crystal  space group  method  bulk modulus [GPa]
YP$_3$O$_9$  #20  r2SCAN  82
Al$_3$CuO$_6$  #146  r2SCAN+U  240
Ge2SiN4  P21/m  r2SCAN  217
InSr$_4$O$_5$  #79  r2SCAN  90
Li2Sn3O7  P-1  r2SCAN+rVV10  75
La$_3$Ba$_2$As$_3$S$_2$  #139  r2SCAN+rVV10  60
Ni3(Se2O7)(SeO4)2  C2/c  r2SCAN+U+rVV10  62
Th2Cr2C3  C2/m  PBEsol  166
VO$_5$As  #2  r2SCAN+rVV10  55
Nb4KrF22  P-1  r2SCAN+rVV10  13
AgAu2NbTe4  P-42m  r2SCAN+rVV10  30
Ag$_3$Mg$_2$La$_3$LiAs$_6$  #157  PBEsol  69